hexagonal perovskite RbNiCl3, neutral point defect V_Ni, supercell of 30 atoms by DFT (r2SCAN) (remark: not the ground state) -> avg. 1NN radial relaxation around the defect (+ outward, − inward) 0.166 Å, largest displacement of a host atom 0.234 Å
spinel CdIn2O4 [#227], neutral point defect V_Cd, supercell of 28 atoms by DFT (PBE) -> avg. 1NN radial relaxation around the defect (+ outward, − inward) 0.124 Å, largest displacement of a host atom 0.133 Å
ordered Pb2AlTa0.5Nb0.5O6 [#139], neutral point defect V_O (next to 1 Al and 1 Nb), supercell of 40 atoms by DFT (PBE) -> avg. 1NN radial relaxation around the defect (+ outward, − inward) 0.181 Å, largest displacement of a host atom 0.187 Å
3R-LaCuO2, neutral point defect V_O, -1.5% biaxial strain in the (0001) plane of the ordered structure, 28-atom supercell by DFT (PBE) -> avg. 1NN radial relaxation around the defect (+ outward, − inward) -0.284 Å, largest displacement of a host atom 0.284 Å
rutile MgF2, neutral point defect V_Mg, supercell of 24 atoms by DFT (PBEsol) -> avg. 1NN radial relaxation around the defect (+ outward, − inward) 0.158 Å, largest displacement of a host atom 0.196 Å
molybdenum nitride MoN [#194], neutral point defect V_N, supercell of 32 atoms by DFT (PBEsol) -> avg. 1NN radial relaxation around the defect (+ outward, − inward) -0.003 Å, largest displacement of a host atom 0.056 Å
ordered Mg0.25Zn0.75O [#156], neutral point defect Mg_Zn (site 1 of 6), supercell of 48 atoms by DFT (r2SCAN) -> avg. 1NN radial relaxation around the defect (+ outward, − inward) -0.015 Å, largest displacement of a host atom 0.019 Å
Ga3P2Sb [#119], neutral point defect Sb_P, supercell of 30 atoms by DFT (PBEsol) -> avg. 1NN radial relaxation around the defect (+ outward, − inward) 0.208 Å, largest displacement of a host atom 0.250 Å
ordered Ga0.75Al0.25As [#25], neutral point defect V_As (next to 4 Ga), supercell of 32 atoms by DFT (PBEsol) -> avg. 1NN radial relaxation around the defect (+ outward, − inward) -0.254 Å, largest displacement of a host atom 0.283 Å
lithium strontium gallium telluride Li3SrGaTe4 [#215], neutral point defect Ga_Te, supercell of 36 atoms by DFT (PBE) -> avg. 1NN radial relaxation around the defect (+ outward, − inward) 0.531 Å, largest displacement of a host atom 0.942 Å
ordered Cd0.2Zn0.8O [#8], neutral point defect V_O (site 4 of 5), supercell of 30 atoms by DFT (PBE) -> avg. 1NN radial relaxation around the defect (+ outward, − inward) -0.155 Å, largest displacement of a host atom 0.198 Å
InBNSb [#160], neutral point defect Sb_In, supercell of 28 atoms by DFT (PBEsol) -> avg. 1NN radial relaxation around the defect (+ outward, − inward) 0.224 Å, largest displacement of a host atom 0.234 Å